{"formula": "CsCl-type HfCo", "case": "(210) surface", "xc": "r²SCAN", "surface energy σ [J m-2]": 2.5}
{"formula": "orthorhombic Zr3Mn4Ge4", "sg": "Immm", "xc": "r²SCAN", "rigidity modulus [GPa]": 76, "Young's modulus E [GPa]": 185}
{"formula": "tetragonal Tl2TeBr4", "sg": "I4/mmm", "xc": "AFQMC on cohesion (with the RPA's size correction)", "atomisation energy per atom calculated with AFQMC [eV/atom]": 2.51, "ratio of the correlation contribution to the total cohesive energy [%]": 54.4}
{"formula": "tetragonal Cu3SiTe4", "sg": "I-42m", "case": "(112) surface", "xc": "r2SCAN+rVV10", "surface energy σ [J m-2]": 0.6}